Q: What does transition-state theory on RPBE with PBEsol's prefactor give for one Sn adatom at the A step of Ti(0001), the step with a square microfacet (remark: the same calculation in r2SCAN+rVV10 missed its lab check on barriers; the prefactor is assumed, and may be tenfold off)?
A: The rate per path of descending the step by exchange (25 °C) is 1.7e+07 s⁻¹, the rate per path of descending the step by exchange (100 °C) is 1.7e+08 s⁻¹, the rate per path of descending the step by exchange (250 °C) is 2.4e+09 s⁻¹ and the rate per path of descending the step by exchange (400 °C) is 1e+10 s⁻¹.

Q: What does transition-state theory on r²SCAN+rVV10 with PBEsol's prefactor give for an isolated Zn atom adsorbed at the B-type ledge of Pd(111) (triangular microfacet geometry) (remark: this method missed its lab check on barriers; the slab's magnetism may be an artefact; the prefactor is assumed, and may be tenfold off)?
A: The rate per path of descending the step by exchange (25 °C) is 7.3e+07 s⁻¹, the rate per path of descending the step by exchange (100 °C) is 5.8e+08 s⁻¹, the rate per path of descending the step by exchange (250 °C) is 6.2e+09 s⁻¹ and the rate per path of descending the step by exchange (400 °C) is 2.3e+10 s⁻¹.

Task: estimate the transition-state theory on RPBE with r²SCAN+rVV10's prefactor result for one Hf adatom at the A step of Cu(111), the step with a square microfacet (remark: the same calculation in r2SCAN+rVV10 missed its lab check on barriers; the adatom is metastable, as it's lower once it enters or rearranges the surface; the prefactor is assumed, and may be tenfold off; only a scale, as the barrier is under 3 kT).
Answer: rate per path of descending the step by exchange (25 °C) 1.4e+12 s⁻¹, rate per path of descending the step by exchange (100 °C) 1.4e+12 s⁻¹, rate per path of descending the step by exchange (250 °C) 1.4e+12 s⁻¹ and rate per path of descending the step by exchange (400 °C) 1.4e+12 s⁻¹

Task: estimate the transition-state theory on PBEsol result for a single Mg adatom at a densely packed step edge of Nb(110) (remark: the same calculation in r2SCAN+rVV10 missed its lab check on barriers; the prefactor is assumed, and may be tenfold off).
Answer: rate per path of descending the step by exchange (25 °C) 4.8e-07 s⁻¹, rate per path of descending the step by exchange (100 °C) 0.0026 s⁻¹, rate per path of descending the step by exchange (250 °C) 45 s⁻¹ and rate per path of descending the step by exchange (400 °C) 10000 s⁻¹

Task: estimate the transition-state theory on RPBE with r²SCAN+rVV10's prefactor result for a single Re adatom at a B-type step on Re(0001) (remark: the same calculation in r2SCAN+rVV10 missed its lab check on barriers; the prefactor is assumed, and may be tenfold off).
Answer: rate per path of descending the step by exchange (25 °C) 0.29 s⁻¹, rate per path of descending the step by exchange (100 °C) 110 s⁻¹, rate per path of descending the step by exchange (250 °C) 110000 s⁻¹ and rate per path of descending the step by exchange (400 °C) 4.6e+06 s⁻¹

Task: estimate the transition-state theory on RPBE with PBEsol's prefactor result for one Co adatom at the A step of Ru(0001), the step with a square microfacet (remark: the same calculation in r2SCAN+rVV10 missed its lab check on barriers; the prefactor is assumed, and may be tenfold off).
Answer: rate per path of descending the step by exchange (25 °C) 30 s⁻¹, rate per path of descending the step by exchange (100 °C) 4900 s⁻¹, rate per path of descending the step by exchange (250 °C) 1.7e+06 s⁻¹ and rate per path of descending the step by exchange (400 °C) 4.3e+07 s⁻¹

Task: estimate the transition-state theory on r²SCAN+rVV10 result for one Sn adatom at the A step of Zn(0001), the step with a square microfacet (remark: this method missed its lab check on barriers; the prefactor is assumed, and may be tenfold off; only a scale, as the barrier is under 3 kT).
Answer: rate per path of descending the step by exchange (25 °C) 5.8e+11 s⁻¹, rate per path of descending the step by exchange (100 °C) 7.5e+11 s⁻¹, rate per path of descending the step by exchange (250 °C) 1e+12 s⁻¹ and rate per path of descending the step by exchange (400 °C) 1.2e+12 s⁻¹

Q: What does transition-state theory on RPBE with r²SCAN+rVV10's prefactor give for a single Bi adatom at a densely packed step edge of Al(100) (remark: the same calculation in r2SCAN+rVV10 missed its lab check on barriers; the prefactor is assumed, and may be tenfold off)?
A: The rate per path of descending the step by exchange (25 °C) is 7.8e-05 s⁻¹, the rate per path of descending the step by exchange (100 °C) is 0.14 s⁻¹, the rate per path of descending the step by exchange (250 °C) is 760 s⁻¹ and the rate per path of descending the step by exchange (400 °C) is 88000 s⁻¹.